First-principles data

r²SCAN on HSE06 geometries run on Si, interstitial Cd (Cdᵢ), charge +1, spin 1/2, about Td symmetry, nucleus: Si with 4 Si at 2.35 to 2.36 Å, 4.55 Å from the atom with the most spin, mean of 12 alike (remark: this charge is never the stable one; probably depends on the cell's size) finished: local spin population from Voronoi analysis = 0.010 electrons